Calculated properties

Task: estimate the SevenNet-0 (machine-learned potential) result for Au₃Al (P6₃/mmc, no. 194).
Answer: formation energy from the elements -0.24 eV per atom